{"formula": "FrNa2AsS4", "sg": "I-42m", "xc": "M06-SX", "theoretical lowest direct bandgap [eV]": 3.585}
{"formula": "Nb3LiO8", "sg": "C2/c", "xc": "r²SCAN", "mean Nb–neighbor distance (6 nearest neighbors) [Å]": 2.013}
{"formula": "CuAuHg2", "sg": "P4/mmm", "xc": "r²SCAN+SOC", "N(E) within ~0.4 eV of E_F [states/eV per atom]": 0.281}
{"formula": "IrFeLaSi2", "sg": "I-4m2", "xc": "GGA-PBEsol", "enthalpy of formation [eV atom⁻¹]": -0.88}